Calculated properties

Within rev-vdW-DF2, B-precovered Mo(110) (23.2 B per nm²) with adsorbed BCl (simulation cell of 1.12 nm² in the surface plane) (remark: this method missed its lab check on clean surfaces) is found to have an energy of formation from BH<sub>3</sub>(g), HCl(g) and H<sub>2</sub>(g) of -2.59 eV and a coverage-induced change in adsorption energy from the clean surface (positive if weaker) of -0.19 eV.

Within HSE06 (relaxed in HSE06), an interstitial H<sub>2</sub> molecule in a-InGaO with In:Ga = 3:1 (averaged over sites bordering voids, Fermi level at the bottom of the conduction band, H<sub>2</sub> gas as reference) (remark: a learned potential made the glass; not checked against measurements) is found to have a formation energy of intact H<sub>2</sub> in charge state 0 of 0.34 eV.

Within r2SCAN+rVV10//rev-vdW-DF2, P2 on Al-terminated Al<sub>3</sub>Ti(110) (remark: the same calculation in rev-vdW-DF2 missed its lab check) is found to have an E<sub>form</sub> using PH<sub>3</sub> gas and H<sub>2</sub> gas as references of -2.06 eV.

Within DD-PBE0, interstitial fluorine in amorphous indium gallium zinc oxide (In:Ga:Zn = 4:2:3) (fluoride when the charge is -1, F bridging In, In and Zn at 2.25, 2.28 and 2.29 Å respectively, Fermi level at the CB minimum, μ_F taken from ½F<sub>2</sub>) (remark: a learned potential made the glass; not checked against measurements; one site in one model) is found to have an energy of formation for charge state -1 of -3.42 eV.

Cp adsorbed on Hf/N-terminated HfN(100) was studied in rev-vdW-DF2 (remark: this method missed its lab check; the program warned about an electronic state), where its E<sub>form</sub> using CH<sub>4</sub> gas and H<sub>2</sub> gas as references equals 4.03 eV.

Ta(CH<sub>3</sub>)(NH<sub>2</sub>)Cl<sub>2</sub>/ε-TaN(10-11) (N-terminated surface) was studied in r2SCAN+rVV10//rev-vdW-DF2 (remark: the same calculation in rev-vdW-DF2 missed its lab check; some starts fell apart, so it may be short-lived), where its E<sub>form</sub> (ref. Ta(s), CH<sub>4</sub>(g), HCl(g), NH<sub>3</sub>(g), H<sub>2</sub>(g)) equals -5.60 eV.

Within HISS, an O vacancy near the interface of amorphous HfO2 on amorphous Al2O3 (1.7 Å into the amorphous HfO2 from interface 2, at a site bonded to 1 Al + 2 Hf, Fermi level at the VBM of amorphous HfO2, against O2 molecules) (remark: one site in one model; not checked against measurements) is found to have a formation energy for a defect charge of 0 of 6.98 eV.

Within r2SCAN+rVV10//rev-vdW-DF2, Al(Me-amd) adsorbed on Al-terminated RuAl(100) (Me-amd: N,N'-dimethylacetamidinate) (remark: the same calculation in rev-vdW-DF2 missed its lab check) is found to have a ΔE<sub>form</sub> (ref. Al(s), CH<sub>4</sub>(g), NH<sub>3</sub>(g), H<sub>2</sub>(g)) of 3.95 eV.

Within optB88-vdW//rev-vdW-DF2, CH3CH2CH2 adsorbed on Si-terminated PtSi(011) (axes b < a < c) (remark: the same calculation in rev-vdW-DF2 missed its lab check) is found to have an E<sub>form</sub> using CH<sub>4</sub> gas and H<sub>2</sub> gas as references of 0.58 eV.

Ti(N(CH3)2)3(NH3)Cp adsorbed on N/Ti-terminated TiN(100) was studied in RPBE//rev-vdW-DF2 (remark: the same calculation in rev-vdW-DF2 missed its lab check), where its ΔE<sub>form</sub> (ref. Ti(s), CH<sub>4</sub>(g), NH<sub>3</sub>(g), H<sub>2</sub>(g)) equals 13.65 eV.

Within RPBE//rev-vdW-DF2, CH<sub>3</sub>C(CH)CH adsorbed on the Al/Sc termination of Al<sub>3</sub>Sc(111) (remark: the same calculation in rev-vdW-DF2 missed its lab check) is found to have an E<sub>form</sub> using CH<sub>4</sub> gas and H<sub>2</sub> gas as references of 4.36 eV.

Within RPBE//rev-vdW-DF2, the CCHC(C)CHCCHC/Ru(10-11) adsorption system (remark: the same calculation in rev-vdW-DF2 missed its lab check) is found to have an E<sub>form</sub> using CH<sub>4</sub> gas and H<sub>2</sub> gas as references of 9.72 eV.

Within optB88-vdW//rev-vdW-DF2, SiHI on Si-terminated TaSi<sub>2</sub>(10-12) (remark: the same calculation in rev-vdW-DF2 missed its lab check) is found to have an energy of formation from SiH<sub>4</sub>(g), HI(g) and H<sub>2</sub>(g) of -1.60 eV.

Within HSE06 (relaxed in HSE06), interstitial F in amorphous In-Zn oxide (In:Zn = 5:1) (at a site where it rests at charge -1 as a fluoride ion, with F bonded to In at 2.21 Å, In at 2.32 Å, In at 2.36 Å, Fermi level at the conduction band minimum, against ½F2) (remark: a learned potential made the glass; not checked against measurements; one site in one model) is found to have an energy of formation for charge state -1 of -2.99 eV.

Within RPBE//rev-vdW-DF2, cyclo[CH2CH2CHCHCH2CHCHCH] adsorbed on Cu(111) (remark: the same calculation in rev-vdW-DF2 missed its lab check) is found to have an E<sub>form</sub> using CH<sub>4</sub> gas and H<sub>2</sub> gas as references of 10.54 eV.

the CH<sub>2</sub>C(C)O/Pt(111) adsorption system was studied in r2SCAN+rVV10//rev-vdW-DF2 (remark: the same calculation in rev-vdW-DF2 missed its lab check), where its energy of formation from CH<sub>4</sub>(g), H<sub>2</sub>O(g) and H<sub>2</sub>(g) equals 4.12 eV.

Within RPBE//rev-vdW-DF2, CH2C adsorbed on Al-terminated Al3Ta(110) (remark: the same calculation in rev-vdW-DF2 missed its lab check) is found to have an E<sub>form</sub> using CH<sub>4</sub> gas and H<sub>2</sub> gas as references of 3.22 eV.

Within DD-PBE0, the interstitial O<sub>2</sub> molecule in InGaZnO<sub>4</sub> (amorphous, low density, 5.53 g/cm³) (void-adjacent site where it sits as triplet O<sub>2</sub> in charge state 0, neither O bonded to a metal, E<sub>F</sub> at the CBM, relative to O<sub>2</sub> gas) (remark: a learned potential made the glass; not checked against measurements, and a related check on crystals missed; without dispersion; one site in one model; includes a lasting rearrangement of the glass) is found to have an energy of formation for charge state -1 of -0.42 eV and an energy of formation for charge state -2 of -0.88 eV.

Within r2SCAN, N_O in amorphous In-Ga-Zn-O (In:Ga:Zn = 3:1:1) (O site, original bond lengths 1.91 Å (Zn), 2.02 Å (In), 2.03 Å (In), Fermi energy at the CBM, relative to ½N<sub>2</sub> and ½O<sub>2</sub>) (remark: a learned potential made the glass; not checked against measurements, and a related check on crystals missed; one site in one model) is found to have an energy of formation for charge state +1 of 5.02 eV and an energy of formation for charge state -1 of 4.46 eV.

interstitial O near the interface of Si4O5N2 on Si(001) (0.5 Å into the amorphous Si4O5N2 from interface 2, bonded to 2 Si at charge 0, Fermi level at the VBM of Si, against O2 molecules) was studied in HISS (remark: one site in one model; the defect moves or rebonds away from this site; not checked against measurements), where its formation energy for a defect charge of 0 equals -4.24 eV.

CHOH adsorbed on the Si-terminated (10-11) surface of hexagonal MoSi<sub>2</sub> was studied in RPBE//rev-vdW-DF2 (remark: the same calculation in rev-vdW-DF2 missed its lab check), where its energy of formation from CH<sub>4</sub>(g), H<sub>2</sub>O(g) and H<sub>2</sub>(g) equals 1.85 eV.

interstitial oxygen in amorphous indium gallium zinc oxide (In:Ga:Zn = 2:1:1) (at a site where it rests at charge 0 as a peroxide ion, with O bonded to In at 2.25 Å, In at 2.30 Å, In at 2.63 Å, and O bonded to In at 2.18 Å, In at 2.29 Å, In at 2.30 Å, Fermi level at the conduction band minimum, against ½O2) was studied in r2SCAN (remark: a learned potential made the glass; not checked against measurements, and a related check on crystals missed; a single hole may be bound too weakly; one site in one model; includes a lasting rearrangement of the glass), where its energy of formation for charge state -1 equals 0.11 eV.

interstitial O in amorphous In-Ga-Zn oxide (In:Ga:Zn = 5:1:3) (at a site where it rests at charge 0 as a peroxide ion, with O bonded to Ga at 1.92 Å, In at 2.46 Å, In at 2.61 Å, and O bonded to Zn at 2.11 Å, In at 2.15 Å, Fermi level at the conduction band minimum, against ½O2) was studied in DD-PBE0 (remark: a learned potential made the glass; not checked against measurements, and a related check on crystals missed; a single hole may be bound too weakly; one site in one model), where its energy of formation for charge state -1 equals 0.08 eV.

cyclic CH(SiI)CHCHCHCH adsorbed on the Si-terminated TiSi(210) surface (lattice parameters b < c < a) was studied in rev-vdW-DF2 (remark: this method missed its lab check), where its formation energy relative to HI(g), SiH<sub>4</sub>(g), CH<sub>4</sub>(g) and H<sub>2</sub>(g) equals 3.48 eV.

Within RPBE//rev-vdW-DF2, AlClI3 adsorbed on Al/Rh-terminated RhAl(110) (remark: the same calculation in rev-vdW-DF2 missed its lab check; some starts fell apart, so it may be short-lived) is found to have a ΔE<sub>form</sub> (ref. Al(s), HCl(g), HI(g), H<sub>2</sub>(g)) of -4.88 eV.

adsorbed Mo(HF)(NH)F<sub>3</sub> on β-phase Mo<sub>2</sub>N(001) with a mixed Mo–N termination was studied in RPBE//rev-vdW-DF2 (remark: the same calculation in rev-vdW-DF2 missed its lab check), where its ΔE<sub>form</sub> (ref. Mo(s), HF(g), NH<sub>3</sub>(g), H<sub>2</sub>(g)) equals -3.41 eV.

an O vacancy near the interface of HfO<sub>2</sub>/SiO<sub>2</sub> on Si(001) (2.2 Å into the amorphous SiO2 from interface 4, the lower (001) face of Si against SiO2, at a site bonded to 2 Si, Fermi level at the VBM of Si, against O2 molecules) was studied in r2SCAN (remark: one site in one model; a nearby site is lower; a lower state of another sort isn't counted; not checked against measurements), where its formation energy for a defect charge of +2 equals 6.93 eV.

interstitial chlorine in amorphous indium gallium zinc oxide (In:Ga:Zn = 1:2:1) (mean over sites, Fermi level at the conduction band minimum, against ½Cl<sub>2</sub>) was studied in r2SCAN (remark: a learned potential made the glass; not checked against measurements), where its energy of formation for charge state -1 equals -1.02 eV.

Within optB88-vdW//rev-vdW-DF2, PF<sub>2</sub> on Si-terminated Mo<sub>3</sub>Si(110) (remark: the same calculation in rev-vdW-DF2 missed its lab check) is found to have an energy of formation from HF(g), PH<sub>3</sub>(g) and H<sub>2</sub>(g) of -1.84 eV.

Al(CH3)3Cl adsorbed on Al/Co-terminated CoAl(110) was studied in r2SCAN+rVV10//rev-vdW-DF2 (remark: the same calculation in rev-vdW-DF2 missed its lab check; some starts fell apart, so it may be short-lived; the slab's lower magnetic state isn't used), where its ΔE<sub>form</sub> (ref. Al(s), CH<sub>4</sub>(g), HCl(g), H<sub>2</sub>(g)) equals -0.29 eV.

Within DD-PBE0, interstitial fluorine in amorphous indium gallium zinc oxide (In:Ga:Zn = 2:1:3) (fluoride site in the -1 state, F–cation distances 2.13 Å (Zn), 2.36 Å (In), 2.45 Å (In), E<sub>F</sub> at the CB edge, vs. ½F<sub>2</sub>) (remark: a learned potential made the glass; not checked against measurements; one site in one model) is found to have an energy of formation for charge state -1 of -2.96 eV.

the CoH/Co(0001) adsorption system was studied in r2SCAN+rVV10//rev-vdW-DF2 (remark: the same calculation in rev-vdW-DF2 missed its lab check; some starts fell apart, so it may be short-lived), where its energy of formation from Co(s) and H<sub>2</sub>(g) equals 0.65 eV.